DFT results

At the r2SCAN+rVV10 level, an unsupported 6-cation-layer (001) slab cleaved from ferroelectric o-Hf₀.₅Zr₀.₅O₂ (Pca21) (polarization along c, alternating Hf and Zr planes, 1 F⁻ adsorbed on the positive surface and as many O replaced by F on the negative surface per 26 Å² cell) (remark: not checked against measurements) shows a polar displacement at the film center normalized to the bulk value (along the bulk polar direction) of 110 %, a mid-film cation–anion polar displacement (in-plane magnitude) of 0.008 Å and a mid-slab polar offset of cations from anions in the direction of the positive surface of 0.317 Å. According to r2SCAN+rVV10, a freestanding polar orthorhombic (Pmn2_1) HfO₂ (110) slab with 5 cation layers (pristine surface, indexed using lattice parameters 3.4, 5.1 and 3.8 Å) (remark: not checked against measurements) has a polar displacement at the film center normalized to the bulk value (along the bulk polar direction) of 102 %, a mid-film cation–anion polar displacement (in-plane magnitude) of 0.319 Å and a size of the out-of-plane polar shift between the cation and anion sublattices in the middle of the film of 0.000 Å.